We ran r²SCAN on HSE06 geometries on a scandium atom occupying a zirconium lattice site neighboring a chlorine atom occupying an oxygen lattice site in m-ZrO$_{2}$ (charge -1, spin 1/2, on the O site with 3 Zr at a mean 2.09 Å, about C1 symmetry, nucleus: Zr with 6 O at 2.11 to 2.28 Å and 1 Cl at 2.44 Å, with the most spin) (remark: hardly checked against measurements for such a metal; much of the isotropic part may be the PAW potential's error; the isotropic part is numerically unsure by about 3 MHz; the orbital term is left out, and may be large; the isotropic part lacks core polarization; in a test radical the isotropic part was over 25% off the all-electron value) and found that its isotropic component of the ⁹¹Zr hyperfine tensor is 46.8 MHz.